Task: estimate the GGA-PBEsol result for diffusion of Sn in the plane of the coincidence interface of Cu(111) with Si-terminated 3C-SiC(111) (13:9 surface unit cells, twist angle 13.9°, in-plane strain in SiC of -1.4% and -1.4%) (remark: the same calculation in r2SCAN missed its lab check; an idealized interface).
Answer: Sn_Cu–V_Cu pair migration barrier along [-101] 0.95 eV and Sn_Cu–V_Cu pair migration barrier along [1-21] 0.95 eV

Q: What does DD-PBE0 give for oxygen vacancy in amorphous mixed In–W oxide, metal ratio In:W = 14:1 (electron chemical potential at the CBM, ½O2 as the reservoir) (remark: a learned potential made the glass; not checked against measurements; single trapped electrons weren't searched, and may be lower in hybrids)?
A: The formation energy standard deviation among defect sites, charge +2 is 0.47 eV.

Task: estimate the r²SCAN result for one impact of a neutral 25 eV Ar atom on bare α-quartz SiO2(0001), closed by siloxane bridges (at normal incidence, lateral offsets 1.66 Å from O at the top and 1.59 Å from O 0.2 Å down from the top, surface at 0 K) (remark: not checked against measurements; a longer run might end differently; one trajectory, not a mean).
Answer: net reaction energy of the Ar impact, relaxed slab with Ar and all ejecta at rest, against the untouched slab and free projectile 2.15 eV

Q: What does HISS give for an O vacancy with added H near the interface of amorphous Al2O3 on amorphous InGaZnO4 (1.2 Å into the amorphous Al2O3 from interface 1) (remark: one site in one model; the defect moves or rebonds away from this site; a lower structure may be missing; the passivant doesn't stay bonded at the defect; includes a wider rearrangement of the stack; its depth differs with its charge; not checked against measurements)?
A: The detachment energy of hydrogen as a free atom, with the charge state staying at +2 is 0.98 eV, the hydrogen binding energy (positive when bound, relative to the free atom) for a midgap Fermi level in amorphous InGaZnO4 is 4.17 eV and the E_bind of H (isolated-atom reference, positive = stable against loss of the atom), EF at the amorphous InGaZnO4 CBM is 2.39 eV.

Task: estimate the HSE result for substitutional Co on the Al site (Co_Al) in alpha-aluminum(III) oxide (charge -2, spin 1, about C3 symmetry, nucleus: O with 4 Al at 1.81 to 2.08 Å, 4.23 Å from the atom with the most spin, mean of 3 alike) (remark: the sign means little, as η is near 1).
Answer: eQV_zz/h at the ¹⁷O nucleus 2.20 MHz and nuclear quadrupole coupling asymmetry η 0.91

Q: What does DD-PBE0 on HSE06 geometries give for substitutional Rh on the Ge site (Rh_Ge) in rutile germanium(IV) oxide (charge +1, spin 1, about D2h symmetry, nucleus: Ge with 6 O at 1.87 to 1.95 Å, 3.47 Å from the atom with the most spin, mean of 4 alike) (remark: the isotropic part lacks core polarization)?
A: The ⁷³Ge isotropic HF parameter a is 0.95 MHz and the ⁷³Ge dipolar hyperfine constant T (A∥ = a_iso + 2T) is -0.03 MHz.

Task: estimate the rev-vdW-DF2 result for *CH3CH2CCH → *CH3CH2CC + *H on the Co/Si-terminated CoSi2(110) facet (remark: this method missed its lab check).
Answer: activation energy (Ea) relative to the adsorbed reactant state 1.75 eV and transition-state energy relative to the gas-phase reactant -0.88 eV

Task: estimate the r2SCAN ΔSCF result for a Zn atom (neighbours O at 1.84, 1.87 and 1.92 Å; nearest metal Zn at 2.98 Å; 2.12 Å from the defect) at an O vacancy (charge +2; the missing O was bonded to 4 Zn; nearest metals Zn at 1.9 Å, Zn at 2.1 Å, Zn at 2.4 Å, Zn at 3.0 Å and Zn at 3.3 Å) in a-GaZnO (Ga:Zn = 1:2) (remark: not checked against measurements; a learned potential made the glass; without the cell's charged background, about 0.2 eV higher per unit of positive charge).
Answer: zinc 2p core-level binding energy minus its mean value in the film without defects 0.84 eV

Task: estimate the r²SCAN result for chromium at the Σ5 (210)[001] symmetric tilt grain boundary in bcc molybdenum (Mo substitutional site, 1.1 Å off the boundary plane, 1 solute/0.89 nm²) (remark: this method missed its lab check).
Answer: segregation energy relative to a substitutional site in bulk Mo (negative = favorable segregation) -0.26 eV

Q: What does LAK ΔSCF on r2SCAN geometries give for an In atom (neighbours O at 2.08, 2.08, 2.12, 2.18 and 2.18 Å; nearest metal In at 3.24 Å; 2.55 Å from the defect) at interstitial H (charge +1; as a hydroxyl; nearest metals In at 2.5 Å, In at 2.6 Å, In at 2.7 Å, In at 2.8 Å and In at 3.0 Å) in In2O3 in the amorphous phase (remark: not checked against measurements; a learned potential made the glass; without the cell's charged background, about 0.2 eV higher per unit of positive charge)?
A: The indium 3d core-level binding energy minus its mean value in the film without defects is 0.29 eV.

Task: estimate the ωB97X-D3(BJ) result for the insertion reaction WOF4 + SiHCl → WO(SiHClF)F3 in the gas phase.
Answer: length of the reacting W–F bond in the first reactant 1.85 Å, Mayer's bond order for the reacting tungsten-fluorine bond in the first-listed reactant 1.02 and Hirshfeld charge of W in the first reactant 1.01 e

Task: estimate the r2SCAN+rVV10 result for (Sc, Mo) co-doped rutile TiO2 with 2 Sc and 1 Mo on Ti sites in 16 formula units (lowest-energy ordering among those sampled, stress-free, SG Fmm2, parent rutile axes labelled so that a ≤ b) (remark: not checked against measurements; the rutile cell can't hold a distortion that may lower it; functionals give different space groups).
Answer: unit-cell edge length a 4.617 Å, unit-cell dimension b 4.617 Å, lattice parameter c 2.983 Å, V per formula unit 31.80 Å3 and maximum absolute deviation of the lattice angles α, β, γ from 90° 0.2 degrees